Formula	Space group	Functional	Atomic volume [Å³ per atom]
Ba2ZrS4	I4/mmm	DFT-PBE	28.1
Br6InLi2Sc	C2/m	r2SCAN+rVV10	26.5
NiFeOF3	Pmn21	r2SCAN+U	12.0
MgTi2Si2	P4/mbm	DFT-r2SCAN	15.8